DFT results

| formula | symmetry | case | theory | remark | result |
|---|---|---|---|---|---|
| OH-terminated amorphous SiO2 (4.1 OH nm⁻²) | - | C atom (in C3H8ClOSi; bonded to 2 H, C and Si) of the adsorbed product of the step O-Si(nPr)Cl2* + H2O → O-Si(nPr)Cl(OH)* + HCl (earlier: Si(nPr)Cl3 binds at O-H and loses Cl as HCl), coverage 0.69 × 10¹⁴ cm⁻² | PBEsol ΔSCF on r²SCAN+rVV10 geometries | its lab check passed, but had no case like this; one small patch, and a learned potential made the glass; the surface is metastable, as it has a lower form; the product may have lower forms | C 1s BE (vs. E_vac of the adsorbate-free surface, one-point calibration to experiment) 290.05 eV |
| one iridium atom on an unsupported, defect-free hexagonal bilayer of SiO2 | - | adsorbed state, relaxed | r²SCAN+rVV10 | this method missed its lab check | perpendicular distance from the mid-plane of the sheet 4.38 Å |
| Se + La system (two neutral atoms in free space) | - | state: lowest found, energy reference: free atoms | scalar-relativistic r²SCAN | not checked against measurements | E_int at R = 0.7 Å 913.5 eV; E_int at R = 0.8 Å 549.1 eV; E_int at R = 0.9 Å 344.1 eV; E_int at R = 1 Å 225.6 eV |
| Ge4Se3S | P-1 | F on S's site, an ordered alloy, with the pure elements as reservoirs | HSE | not checked against measurements | formation energy with the Fermi level at midgap -1.41 eV; most stable charge state with the Fermi level at midgap 1 e; charge-state +1 formation energy (E_F at the VB maximum) -2.15 eV; charge-state -1 formation energy (E_F at the VB maximum) -0.11 eV |
| wet-chemical Si-Si bond oxidation by aqueous peracetic acid in a SiHF2-SiH3 cluster representing silicon | - | explicit solvation by 3 extra waters, 1 molar etchant, oxidation in more than one elementary step | LC-ωPBE-D3(BJ)/SMD//B3LYP-D4 | this method missed its lab check | Gibbs free energy barrier at 25 °C (largest rise from the reactants or any preceding minimum) 75.3 kJ/mol; common logarithm of the transition-state theory (TST) rate per bond per second in 1 molar etchant at 25 °C -0.4 |
| the gas-phase dissociative electron attachment e⁻ + Ta(OEt) → Ta⁻ + OEt | - | - | PBE0-D3(BJ)//ωB97X-D3(BJ) | not checked against measurements; an atom's spin-orbit lowering may be too small; a structure keeps a stray imaginary mode | thermodynamic energy threshold E_thr at 0 K 4.12 eV |
| bare W(110) substrate | - | ordered monolayer of the phosphonic acid C8H19O3P (R-PO(OH)2 → RPO3* + H2, R = octyl), coverage 3.54 molecules nm⁻², 1 per surface cell | rev-vdW-DF2 | this kind of calculation missed its lab check | film thickness from the topmost atom of the uncoated substrate to the topmost atom of the monolayer, ignoring hydrogen 9.7 Å |
| a-InGaZnO (In:Ga:Zn = 4:2:3) | - | O atom (bonded to 4 In; 3.06 Å from the defect) at an O vacancy holding two H (charge +2; as one H on metal and a hydroxyl; the missing O was bonded to 3 In; nearest metals In at 2.1 Å, In at 2.5 Å, Zn at 2.8 Å, In at 2.9 Å and Zn at 3.4 Å) | HSE06 on r²SCAN geometries | such values missed their lab check; a learned potential made the glass | ¹⁷O C_Q 2.24 MHz |
| amorphous Si46N32C26H28 (SiCN:H, [H] = 21 at.%) | - | one HCl molecule | r²SCAN on r²SCAN+rVV10 geometries | not checked against measurements; the glass is a bond-switching model; for the intact gas, which may also react with the glass; may be too low, as a cell with no path isn't counted; in some cells counted from a lower form of the glass | barrier to diffusion (highest point of the easiest path through the glass, relative to the lowest site, median from one cell) 1.48 eV |
| SnAuLi2 | F-43m | geometry optimized at the r²SCAN level | GGA-PBEsol | - | areal ballistic conductance for transport normal to the (001) plane 0.628 ×10¹⁵ S/m²; areal ballistic conductance for transport normal to the (110) plane 0.621 ×10¹⁵ S/m²; areal ballistic conductance for transport normal to the (111) plane 0.633 ×10¹⁵ S/m² |
| Al2O3 | - | PKA on the O sublattice, corundum lattice, primary knock-on atom with 4 bonds to Al, 190-atom simulation cell at 0 K, initial velocity along [-0.57 1 -0.43 -0.25], 48° off the direction of a bond partner, impact parameter 1.1 Å for the O atom 4.5 Å ahead, one run at a recoil energy of 32.6 eV | r²SCAN | not checked against measurements | max. PE over trajectory frames (perfect lattice taken as zero) 24.04 eV |
| SrIrO3(001)/wz-AlN(0001)/SrIrO3(001) heterostructure in short circuit with SrO electrode termination at both interfaces | - | 8-cation-plane slab, perovskite SrIrO3 (cubic phase) strained in plane to fit the ferroelectric, abrupt interfaces, no domain walls | PBEsol with a finer k-mesh on r²SCAN+rVV10 geometries | the same calculation in r2SCAN+rVV10 missed its lab check; an electrode reconstructed; carriers spilled into the film in r2SCAN+rVV10, so barriers and fields reflect a pinned band edge, not the interface; includes any change in the interface's bonding | change in electron Schottky barrier height on polarization reversal (P away from minus toward the electrode) 2.74 eV |
| surface reaction CH2NH_ads → CHNH_ads + H_ads on Al3Sc(111), Al/Sc termination | - | - | r²SCAN+rVV10//rev-vdW-DF2 | the same calculation in rev-vdW-DF2 missed its lab check | reaction barrier measured from the adsorbed reactant 0.71 eV; transition-state energy relative to the gas-phase reactant -1.60 eV |
| a-InGaZnO (In:Ga:Zn = 4:1:1) | - | O atom (neighbours In at 2.10 Å (which has 5 O), In at 2.12 Å (5 O), In at 2.20 Å (5 O); 5.63 Å from the defect) at an O vacancy holding one H (charge 0; as H on metal; the missing O was bonded to 2 In, 1 Ga and 1 Zn; nearest metals Zn at 2.0 Å, In at 2.3 Å, In at 2.3 Å, Ga at 2.3 Å and Ga at 3.3 Å) | HSE06 on r²SCAN geometries | not checked against measurements; a learned potential made the glass; it may ionize in a larger cell; this form is never the stable one in HSE06 | ¹⁷O isotropic hfcc -67.6 MHz; principal value of A(¹⁷O) with the smallest magnitude -58.6 MHz; oxygen-17 principal hyperfine parameter A of intermediate magnitude -59.0 MHz; principal ¹⁷O HFCC (largest in magnitude) -85.2 MHz |
| Si (Fd-3m) with C on 3.12% of the Si sites (1.5×10²¹ cm⁻³) | - | periodic array of neutral dopants, at the undoped r2SCAN lattice, no spin-orbit coupling | TASK on r²SCAN geometries | not checked against measurements | rms electron–impurity matrix element times supercell volume at momentum transfer 1.15 Å⁻¹, 0.13 eV from the band edge 25 eV Å³ |
| ScAl | Pm-3m | interstitial F, under 1 bar each of HF and H2, if no compound forms | PBEsol on rescaled r²SCAN geometries | not checked against measurements | common logarithm of the equilibrium F-to-host atom ratio in solid solution at 400 °C -2.4; common logarithm of the equilibrium F-to-host atom ratio in solid solution at 800 °C -2.8 |
| monoclinic HfO2 | P2_1/c | V(O)–Nb(Hf) center, at the O site with 3 Hf neighbors (average distance 2.08 Å), spin moment 0 μB in the +3 charge state and 1 μB in the +2 charge state | DD-r²SCAN + one-dimensional multiphonon theory with HSE06 coupling | the pair isn't bound at some charges; from an extrapolated curve; other routes probably dominate; such values missed their lab check badly, and real capture can be far faster | direct MPE electron capture cross section at room temperature (initial charge +3) 1.5e-22 cm² |
| N2 adsorbed on the clean Ti(0001) surface | - | intact molecule, surface coverage 0.84 nm^-2 | r²SCAN+rVV10 | this method missed its lab check; the slab's magnetism is unchecked; the slab's magnetism is probably much exaggerated | E_slab+ads − E_slab − E_ads,free -3.86 eV |
| hexagonal wurtzite Al0.67Sc0.33N(0001) slab between the V-terminated (111) surfaces of two VN electrodes shorted together | - | 8-cation-layer film, minority cations ordered in zigzag chains, NaCl-type VN electrodes strained to the film's lattice, monodomain, sharp interfaces | r²SCAN+rVV10 | not checked against measurements; an electrode reconstructed | E_z in the film (+z along the out-of-plane polarization) 4.6 MV/cm |
| bare Ru(0001) | - | bis(ethylcyclopentadienyl)ruthenium adsorbed on a full inhibitor layer of methanesulfonic acid (bound by MeSO3H → CH3SO3* + ½ H2; 5.7 per nm²), less one molecule per cell,, 1.57 nm² cell | transition-state theory on rev-vdW-DF2//r²SCAN+rVV10 | not checked against measurements; with estimated vibrations | Arrhenius activation energy for molecular desorption (250 °C) 0.60 eV; base-10 logarithm of the rate constant for desorption of the intact molecule in s⁻¹ at 150 °C 11.1; base-10 logarithm of the rate constant for desorption of the intact molecule in s⁻¹ at 250 °C 12.5 |
| a-Ga2O3 | - | O atom (bonded to 3 Ga; 2.30 Å from the defect) at interstitial H (charge -1; as a hydroxyl; nearest metals Ga at 2.4 Å, Ga at 2.4 Å, Ga at 2.8 Å, Ga at 3.2 Å and Ga at 3.4 Å) | HSE06 on r²SCAN geometries | such values missed their lab check; a learned potential made the glass; metals trap two of the electrons, and in HSE06 such forms are almost never as stable as charge +1; includes a lasting rearrangement of the glass | ¹⁷O C_Q 5.52 MHz |
| Cu | Fm-3m | brittle cleavage along a (111) sheet of In solutes occupying Cu lattice sites, 4.52 In atoms/nm² (1 per 4 primitive surface cells), charge-neutral supercell, cleaved between atomic layers 2.06 Å apart, In on the relaxed cleavage surface | r²SCAN | - | vacuum work function (of the face with In) 4.41 eV |
| gaseous triethylindium (InEt3) | - | C atom (bonded to 3 H and C; one of 3 alike), isolated-molecule calculation | RPBE ΔSCF on r²SCAN+rVV10 geometries | its lab check passed, but lacked some of these elements | carbon 1s ionisation energy referred to the vacuum level and calibrated against one measured line 290.21 eV; C 1s binding energy shift relative to C bonded to 4 H in gas-phase CH4 -0.63 eV |
| interstitial H near the interface of Al2O3 on As-terminated In0.5Ga0.5As(001) | - | 9.2 Å into the In0.5Ga0.5As from interface 1, the upper As-terminated (001) face of In0.5Ga0.5As against Al2O3, bonded to 1 As + 1 In at charge +1, bonded to 1 Ga at charge -1 | HSE | one site in one model; one charge is only metastable; this method missed its lab check | trap energy E_T − E_V for the +1/0 transition, with respect to the In0.5Ga0.5As valence band 1.13 eV; (+1/0) charge transition level below the CBM of In0.5Ga0.5As -0.61 eV; trap energy E_T − E_V for the +1/0 transition, with respect to the a-Al2O3 valence band 5.19 eV; E_CBM(a-Al2O3) − ε(+1/0) 0.25 eV |
| electron-induced dipolar dissociation of gaseous AsFCl into F⁻ and AsCl⁺ | - | - | CCSD(T)//ωB97X-D3(BJ) | not checked against measurements | thermodynamic energy threshold E_thr at 0 K 9.94 eV |
| reaction Ni(Me-amd)* → Ni* + Me-amd* on Ni(111) | - | Me-amd: N,N'-dimethylacetamidinate | harmonic transition-state theory on rev-vdW-DF2 | this method missed its lab check on barriers | lg(k_fwd/s⁻¹) at 200 °C 8.8; lg(k_fwd/s⁻¹) at 300 °C 9.5; lg(k_fwd/s⁻¹) at 400 °C 10.0; lg(k_rev/s⁻¹) at 300 °C, site-normalised, unit coverages 10.7 |
| removal of a neutral H2O fragment from BF(OH2)⁺ in vacuum to leave BF⁺ | - | - | ωB97M-V//ωB97X-D3(BJ) | not checked against measurements | dissociation energy D_0 3.05 eV |
| interstitial Ru in amorphous Ta40W35Si25 | - | optimized from starting points in the largest free-volume pockets, avg. over sites | r²SCAN | a learned potential made the glass | Bader partial charge of ruthenium at the transition state of the lowest-activation-energy hop -1.23 e; Bader volume of Ru at the saddle point of the lowest-barrier hop 17.9 Å^3; on-site magnetic moment of ruthenium at the saddle point of the lowest-activation-energy hop 0.0 μB; shortest interatomic distance to Ru at the saddle point of the minimum-barrier jump 2.35 Å |
| gas-phase dissociative electron attachment e⁻ + Te(NMe2)(OH) → Te(OH)⁻ + NMe2 | - | - | r²SCAN-D4//ωB97X-D3(BJ) | not checked against measurements | thermodynamic energy threshold E_thr at 0 K 0.04 eV |
| bilayer In2S3 in the α-In2Se3 structure with oppositely polarized layers (tetrahedral sides inward, AcBbA BcCaB stacking) | - | sites labeled bottom to top, uppercase for anions, carriers induced equally by top and bottom gates, Fermi-Dirac occupations at 300 K, frozen geometry, potential in the vacuum above minus that below, each extrapolated to midway between the highest and lowest atoms | rev-vdW-DF2 | the same calculation in r2SCAN+rVV10 missed its lab check | potential step at an electron density of 3×10¹³ cm⁻² -2.5 mV |
| a-InGaZnO4 | - | Zn atom (bonded to 5 O at 1.99 to 2.20 Å), pristine, quenched model 6 | HSE06 on r²SCAN geometries | such values missed their lab check; a learned potential made the glass | ⁶⁷Zn NMR quadrupolar coupling parameter C_Q 13.3 MHz |
| pristine NiSi(010) in the Pnma setting with b as the smallest lattice parameter | - | C atom (bonded to H and 2 C, and to Si of the surface) of intact adsorbed pyridine, coverage 0.89 × 10¹⁴ cm⁻² | r²SCAN ΔSCF on r²SCAN+rVV10 geometries | not checked against measurements; the thin slab distorts; the surface is metastable, as it has a lower form | core-level C 1s binding-energy shift (relative to C bonded to H and 2 C in gaseous pyridine, 1.39 and 1.39 Å from its heavy neighbours, after adding the adsorbate-free surface's work function) -1.19 eV; initial-state part of the C 1s shift (relative to C bonded to H and 2 C in gaseous pyridine, 1.39 and 1.39 Å from its heavy neighbours, after adding the adsorbate-free surface's work function) 1.43 eV; final-state (screening) part of the C 1s shift (relative to C bonded to H and 2 C in gaseous pyridine, 1.39 and 1.39 Å from its heavy neighbours, after adding the adsorbate-free surface's work function) -2.62 eV |